Computed values

1. lutetium oxyselenide (P63/mmc), (11-20) facet, 3.7 Å thick film: MACE-MPA-0 (machine-learned potential) surface energy per unit area 1.12 J m⁻²
2. PtAg8 (I4/mmm), (001) surface, 8.0 Å film: PET-OMAD-S (machine-learned potential) surface energy per unit area 1.24 J m⁻²
3. Hf2MoSi2Ta (Pmn21), (100) facet, 7.0 Å thick film: DFT-HSE06 (remark: doubtful: it includes the strain energy of another functional's geometry) surface energy per unit area 2.91 J m⁻²
4. Al2CuPd6 (Fmmm), (100) facet, 4.0 Å thick film: BLYP (remark: doubtful: it includes the strain energy of another functional's geometry) surface energy per unit area 1.03 J m⁻²